DFT results

r2SCAN+SOC run on TiIr5 (Cmmm), (010) surface, 11.6 Å film finished: surface energy = 2.81 J/m2